Computed values

| Formula | Space group | Method | Result |
|---|---|---|---|
| Zr2Ir2In | P4/mbm, tetragonal | r²SCAN | incompressibility 168 GPa |
| Sr2Pt6SiB | R-3m, rhombohedral | r²SCAN | total DOS at the Fermi energy calculated with SOC 0.23 per eV per atom |
| TmCoC2 | Amm2, orthorhombic | r²SCAN | bare Drude plasma energy 2.41 eV; smallest principal value of unscreened ħω_p 2.05 eV; ħω of the lowest plasmon 18.08 eV; solar absorptance of an opaque sample 56 %; VLT (10 nm film) 38 %; width of the hyperbolic region 0.57 eV |
| Y2RhPd | Pmc2_1, orthorhombic | r²SCAN | N(EF) 0.58 per eV per atom |
| YAg2Al2 | I4/mmm | r²SCAN | dip position in the reflection spectrum 460 nm; dip reflectivity R_dip 36 % |
| Cs2SnSe3 | C2/m, monoclinic | r²SCAN+rVV10 | avg. Bader charge (Cs) 0.81 e; avg. Bader charge (Sn) 1.25 e; avg. Bader charge (Se) -0.95 e |
| Y2VPt3Si4 | P-4m2, tetragonal | r²SCAN | maximum sphere-projected spin moment 1.85 μ_B |
| K2Cd2PoO6 | C2/m | r²SCAN | avg. Bader charge (K) 0.86 e; avg. Bader charge (Cd) 1.28 e; avg. Bader charge (Po) 2.91 e; avg. Bader charge (O) -1.20 e |
| ZrIr5P | P4/mmm, tetragonal | r²SCAN | CIE L* 74; CIELAB a* (+ red, − green) 3; CIELAB yellow-blue coordinate b* -7; CIELAB chroma C* 7 |
| Y6AsO12 | R-3, rhombohedral | r²SCAN | 4d orbital population per Y atom (occupied states) 1.2; occupied Y 4d band center relative to the Fermi level -2.31 eV; 4s orbital population per As atom (occupied states) 0.7; occupied As 4s band center relative to the Fermi level -8.57 eV; 4p orbital population per As atom (occupied states) 1.2; occupied As 4p band center relative to the Fermi level -4.73 eV |
| D03 FeCo3 | - | r²SCAN | saturation magnetization 2.24 T; spin polarisation P(EF) -71 % |
| Li3AmTe3 | R-3, rhombohedral | r²SCAN+rVV10 | mean atomic volume 28.3 A^3/atom |
| ordered ScGa1.5Al1.5 | Pmmm, orthorhombic | r²SCAN | mean imaginary dielectric constant ε₂ due to interband transitions at wavelengths of 800 to 2500 nm 16 |
| Sc3ZrCo2 | Pmc2_1, orthorhombic | r²SCAN | average Bader volume per Sc atom 12.5 Å³; average Bader volume per Zr atom 17.8 Å³; average Bader volume per Co atom 27.0 Å³ |
| CaGeS2 | Pmn2_1, orthorhombic | r²SCAN | calcium electric field gradient (Vzz) 1.18 ×10²¹ V/m²; Ca quadrupolar asymmetry parameter ηQ 0.60; size of the Ca NMR quadrupolar coupling CQ 1.17 MHz; highest NQR transition frequency for Ca 0.240 MHz; germanium electric field gradient (Vzz) 6.44 ×10²¹ V/m²; Ge quadrupolar asymmetry parameter ηQ 0.36 |
| Y2Rh6P | Fm-3m | r²SCAN | N(EF) 0.87 per eV per atom |
| Rb4PtSi2O7 | P-1 | r²SCAN | hole effective mass along a direction 2° from [111] 4.5 m0 |
| FeZrTe2 | Pmna, orthorhombic | r²SCAN+rVV10 | N(EF) 0.48 per eV per atom |
| Ti8Nb | I4/mmm, tetragonal | r²SCAN | incompressibility 118 GPa |
| CsKMgCl4 | P2_1/m, monoclinic | r²SCAN+rVV10 shifted to the HSE06 gap | photon energy at which the direct absorption coefficient reaches 1 μm⁻¹ 6.72 eV; calculated absorption onset energy minus bandgap 0.33 eV; photon energy at which the direct absorption coefficient reaches 10 μm⁻¹ 7.51 eV; coefficient of direct absorption for 589 nm light 0.00 per μm; η_max of an ideal 0.5 μm thick solar cell (direct transitions only) 0.0 % |
| PdAu | P2/m, monoclinic | r²SCAN | ε1 at 633 nm -7.0; ε″(633 nm) 18 |
| Sc5Rh4Cu | P4/mmm | r²SCAN | 400–700 nm absorption cross section per volume of a sphere in water in the small-particle limit 24 μm²/μm³; 700–1350 nm absorption cross section per volume of a sphere in water in the small-particle limit 5.3 μm²/μm³ |
| Y3Ni2Zn | P4/mmm | r²SCAN | ρλ along the worst axis 23.1 ×10⁻¹⁶ Ω m² |
| Ti10Si3Sb3 | P-62m, hexagonal | r²SCAN | CIE L* 78; CIELAB a* (+ red, − green) 0.00; CIELAB yellow-blue coordinate b* 8; CIELAB chroma C* 8 |